the reaction Co(CO)2* → Co(CO)* + CO* on Co(0001) by r2SCAN+rVV10//rev-vdW-DF2 (remark: this method puts whole depositions too far uphill) → surface reaction energy ΔE, each adsorbate in its own cell 0.16 eV
TiSi (space group Pnma), Ge on Ti's site by GGA-PBEsol (remark: not checked against measurements) → ΔE_f relative to the most stable Ge site (Ti-rich limit set by E_f = 0 for a native defect) 6.51 eV, ΔE_f relative to the most stable Ge site (Si-rich limit set by E_f = 0 for a native defect) 0.00 eV, formation energy above that of the most favorable Ge site, for chemical potentials at the middle of their allowed range 3.17 eV
bare TiN(100), C atom (bonded to 3 H and C) of intact adsorbed BuOH, coverage 0.86 per nm² by RPBE ΔSCF on r2SCAN+rVV10 geometries (remark: not checked against measurements; the hole is probably overscreened in this small cell) → core-level C 1s binding-energy shift (relative to C bonded to 3 H and C in gaseous BuOH, after adding the adsorbate-free surface's work function) -1.63 eV
[Cu(NH3)3(H2O)2]²⁺(aq), square pyramidal, doublet by B3LYP-D4/C-PCM with no outer waters → maximum harmonic frequency ω_max 3836 cm⁻¹
the aqueous equilibrium [Ni(H2O)6]²⁺ + C2H3O2⁻ ⇌ [Ni(C2H3O2)(H2O)5]⁺ + H2O, ligand, in any protonation state: acetate by PBE0-D3(BJ)/SMD//B3LYP-D4 with no outer waters (remark: the same calculation in ωB97M-V/SMD missed its lab check; the method's mean absolute error on like measurements is 8.8 log units) → log₁₀ K_bind (25 °C) 8.0
clean Mo(110), reaction [C4H9S]* + Ru(tmm)(CO)3 → [C4H9S]Ru(tmm)(CO)2* + CO (Ru(tmm)(CO)3 = tricarbonyl(trimethylenemethane)ruthenium) at a full inhibitor layer of butanethiol (bound by BuSH → C4H9S* + ½ H2; 5.9 per nm²), 1.54 nm² slab cell, gas phase at 10 Pa by transition-state theory on optB88-vdW//r2SCAN+rVV10 (remark: not checked against measurements; from a constrained structure, not a true saddle; other bonds change too; with estimated vibrations) → base-10 logarithm of the unimolecular rate constant from the adsorbed state in s⁻¹ at 250 °C -25.8
tetragonal (P42/nmc) ZrO2 with Ge on 12.5% of the cation sites, the dopants occupying adjacent cation planes in turn, normal to the c axis of the polar phase, Zr28Ge4O64 supercell, zero stress by r2SCAN+rVV10 → mean BEC of Ge 3.98 e, mean BEC of Zr 5.40 e, mean BEC of O -2.61 e
amorphous phase of In-Ga-Zn-O with 5:1:6 cation stoichiometry, In atom (bonded to 6 O; 3.20 Å from the defect) at interstitial H (charge +1; as a hydroxyl; nearest metals Zn at 2.3 Å, Zn at 2.5 Å, In at 2.5 Å, In at 2.7 Å and In at 2.9 Å) by HSE06 on r2SCAN geometries (remark: such values missed their lab check, which had only other elements; a learned potential made the glass) → indium-115 quadrupolar coupling C_Q 256 MHz
N occupying the oxygen site in underdense a-InGaZnO4 (ρ = 4.75 g cm⁻³), where the removed O had bonds to Ga (1.88 Å), Zn (2.01 Å) and In (2.26 and 2.45 Å) by r²SCAN (remark: a learned potential made the glass; not checked against measurements, and a related check on crystals missed; a single hole may be bound too weakly; one site in one model) → effective electron correlation energy (U) -0.42 eV
beta-Si3N4 (space group No. 176), O interstitial next to P substituting for Si (O_i–P_Si), charge -1, atom: N with 1 P at 1.69 Å and 2 Si at 1.76 to 1.77 Å, 1.7 Å from the defect by r2SCAN ΔSCF (remark: such values missed their lab check) → ΔE_B(N 1s) relative to the same site in the perfect lattice 0.09 eV, N 1s core-level binding energy shift relative to the average over N sites in the perfect crystal 0.19 eV, initial-state contribution to the N 1s core-level shift relative to the same site in the perfect crystal 0.15 eV, screening contribution to the N 1s binding-energy shift with respect to the corresponding site in the pristine crystal -0.06 eV
the gas-phase dissociative electron attachment e⁻ + SnF2Cl2 → SnFCl2 + F⁻ by CCSD(T)//ωB97X-D3(BJ) (remark: not checked against measurements) → 0 K thermochemical threshold energy 1.37 eV
the gas-phase dissociative ionization e⁻ + InHFCl → InHF + Cl⁺ + 2 e⁻ by CCSD(T)//ωB97X-D3(BJ) (remark: not checked against measurements) → 0 K thermochemical threshold energy 16.81 eV
C (space group Fd-3m), interstitial F, neutral, 1 unpaired electron by HSE06 (partly with r2SCAN force constants) + T-matrix (remark: not checked against measurements; leaves out scattering by the defect's spin or reorientation; from a small supercell, whose images affect the defect strongly; rough, as an atom is too loosely held to be harmonic) → phonon frequency at the scattering resonance 3.1 THz
hexagonal MoTe2, Sb substituting for Mo (Sb_Mo) by DD-RSH-CAM (remark: unreliable, as a larger cell changes the relaxation energy greatly; this method missed its lab check on levels) → Franck-Condon shift d_FC for capture of an electron by a center of charge 0 0.07 eV
Ni1 Si1 (space group No. 62), unsupported (010) film with a thickness of 0.67 nm, made, thickness: 4 atomic layers, adsorbate: O (ordered, top side only), coverage: 3.5 atoms/nm² by r²SCAN → relaxed interlayer spacing d_1,2 (layers numbered from the top) 1.580 Å, relaxed interlayer spacing d_2,3 (layers numbered from the top) 1.651 Å, relaxed interlayer spacing d_3,4 (layers numbered from the top) 1.546 Å
transition state of the gas-phase ligand exchange MoCp(CO)2(NO) + AlCl3 → MoCl(CO)2(NO) + AlCpCl2, 2-step reaction in the singlet state, step 1 by ωB97X-D3(BJ) → d(Mo–C) for the bond broken by the reaction 2.41 Å, Mayer bond order for the molybdenum–carbon bond that undergoes cleavage in the reaction 1.24, d(Al–Cl) for the bond broken by the reaction 2.15 Å, Mayer bond order for the aluminum–chlorine bond that undergoes cleavage in the reaction 0.89, r_Mo–Cl (bond formed during the reaction) 2.90 Å, Mayer bond order (MBO) of the Mo–Cl bond created during the reaction 0.34
gas-phase protolysis CoCp(CO)2 + HI → CoI(CO)2 + CpH by CCSD(T)//ωB97X-D3(BJ) (remark: the same calculation in ωB97M-V missed its lab check on transition metals' reaction enthalpies) → heat of reaction ΔH at 298 K 94.4 kJ mol⁻¹
gas-phase reaction BCl2(NHMe) → BHCl2 + HN=CH2 by r2SCAN-D4//PBE0-D3(BJ) (remark: not checked against measurements) → ΔH^‡(298 K), single step 266.7 kJ mol⁻¹
SiCl4 on the silanol-free α-quartz SiO2(0001) surface terminated by Si–O–Si bridges, molecular adsorption, coverage 0.70 nm⁻² by ωB97M-V//r2SCAN+rVV10 (remark: not checked against measurements) → adsorbate binding energy E_b (more negative = stronger binding) -0.38 eV
8-formula-unit anatase TiO2 supercell with 1 Hf substituted for Ti, epitaxial (101) film, 0% in-plane biaxial strain, P-42m symmetry by GGA-PBEsol (remark: not checked against measurements) → calculated bandgap energy 2.1 eV
clean AlN(10-10), Cl atom (in Cl3Si; bonded to Si, and to Al of the surface) of reacted SiCl4 (split into Cl3Si (on Al and N) and Cl (on Al)), adsorption density 1.08 nm⁻² by r2SCAN ΔSCF on r2SCAN+rVV10 geometries (remark: its lab check passed, but had no case like this; other products may be lower) → BE(Cl 2p3/2) relative to E_vac of the surface prior to adsorption (single-line experimental calibration) 205.49 eV
amorphous In-Ga oxide (In:Ga = 1:5), O atom (of those within 4 Å) whose 1s level changes most at interstitial H (charge -1) by HSE06 ΔSCF on r2SCAN geometries (remark: not checked against measurements; a learned potential made the glass; some sites include a lasting rearrangement of the glass; most sites probably have a lower form) → 1-sigma scatter of the oxygen 1s core-electron binding energy shift (ΔCEBE) across 8 sites 0.39 eV
a Ga dangling bond (backed by three N) near the interface of Al2O3 on Al0.25Ga0.75N(0001), 0.9 Å into the Al0.25Ga0.75N from interface 1, the Ga face, (0001), of Al0.25Ga0.75N against Al2O3, total charge 0, reaction: Ga• + H2 → Ga-H + H by LC-ωPBE (remark: one path at one site in one model; the end was held apart, and is no minimum; not checked against measurements) → back-reaction barrier, E_b,rev 0.11 eV, energy change of the reaction (products minus reactants) 0.47 eV
amorphous phase of In-Ga-Zn-O with 2:1:2 cation stoichiometry, Ga atom (bonded to 4 O; 3.43 Å from the defect) at an O vacancy holding one H (charge +1; as H on metal; the missing O was bonded to 3 In and 1 Ga; nearest metals Ga at 1.8 Å, In at 2.4 Å, In at 2.5 Å, In at 2.5 Å and Ga at 3.6 Å) by r²SCAN (remark: not checked against measurements; a learned potential made the glass; without the cell's charged background, about 0.2 eV higher per unit of positive charge; with the core hole its sign may differ) → Ga 1s BE shift (initial state only) vs. mean Ga BE of the defect-free film -0.05 eV, ΔE_B(Ga 1s, initial state) with respect to the same site in the defect-free cell 0.09 eV
amorphous HfO2 with 6.7×10¹⁴ OH/cm², reaction O-H* + MoO2Cl2 → O-MoOCl2(OH)*, 1.19 nm² slab cell, gas phase at 10 Pa by transition-state theory on ωB97M-V//r2SCAN+rVV10 (remark: r2SCAN+rVV10 missed its lab check on sticking probabilities; a higher saddle may lie on the way; one patch of a glass that a learned potential made; with estimated vibrations) → base-10 logarithm of the unimolecular rate constant from the adsorbed state in s⁻¹ at 250 °C 8.7
the gas-phase dissociative electron attachment e⁻ + EtCOOH → CH2C(O)OH + CH3⁻, parent molecule: propionic acid by ωB97M-V//ωB97X-D3(BJ) (remark: not checked against measurements) → 0 K thermochemical threshold energy 3.64 eV
nonpolar orthorhombic Pbcn Hf0.5Zr0.5O2 co-doped with 6.25% Sc on the cation sublattice and 3.12% F on the anion sublattice, fully relaxed Hf15Zr15Sc2O62F2 supercell, one special quasi-random structure by HSE06 on r2SCAN+rVV10 geometries (remark: not checked against measurements) → energy relative to the polar orthorhombic Pca2_1 phase 25.6 meV per formula unit
Br-exchanged Si(111):H (one H per top Si atom) with 2.6 H per nm² converted to Br, reaction H(surface) + 1/2 Br2(g) → Br(surface) + 1/2 H2(g), 1.15 nm^2 surface supercell by r2SCAN+rVV10 (remark: this method missed its lab check on metals) → mean energy of reaction for building up this coverage from zero -1.48 eV
ZnO:Ge (P6_3mc, N_Ge = 8.8×10²⁰ cm⁻³, substitutional on 2.08% of the Zn sublattice), periodic neutral impurities, r2SCAN lattice of the undoped host, spin-orbit coupling neglected by TASK on r2SCAN geometries (remark: not checked against measurements) → Ω_cell × rms electron–dopant matrix element M_kk′ for k and k′ 0.60 Å⁻¹ apart at 1.05 eV from the band edge 130 eV Å³
α-Al2O3 (space group R-3c), C on Al's site next to a vacancy of Al, charge -2, C3 symmetry, local vibrational mode: the 2nd highest of 2, mostly of atoms other than the defect's C by HSE06 at r2SCAN's lattice (remark: its lab check passed, but had no case like this) → harmonic vibrational frequency 1117 cm⁻¹
isolated Bi atom on substrate-free 1T-HfSe2 single layer with a cross-layer Se vacancy pair on nearest-neighbour top and bottom sites by RPBE on r2SCAN+rVV10 geometries (remark: not checked against measurements; may not be converged; the empty opening is metastable; leaving the opening costs more) → permeation barrier across the sheet, referenced to the landing site 1.55 eV
Au vacancy on Al-terminated P21/m AuAl(001), ideal surface cut, minimum-energy termination, setting with β = 92° by r²SCAN (remark: this method missed its lab check on pure metals' adatoms; its lowest form is Au vacancy plus Al on Au's site plus Au on Al's site; a lower path may exist; may depend on the cell's size; this ideal face wouldn't be stable in equilibrium) → diffusion barrier E_m along [010] 0.99 eV, migration barrier along [010] relative to the lowest metastable state on the path 0.40 eV, TS energy along [010] relative to the unreconstructed defect 0.30 eV